First-principles data

According to DFT-HSE06, Pt₄Sr₃Zn₄ [I-43m] has a DOS within ~0.4 eV of E_F of 0.325 states/eV per atom, a G_Hill of 20.69 GPa, a modulus of elasticity (Hill average) of 56.49 GPa, a c11 of 111.8 GPa, a c12 of 48.81 GPa and a c44 of 15.51 GPa.